Simulation summary

r²SCAN gives the (10-13) surface of Pt3In2 [P63/mmc] a work function of 4.76 eV.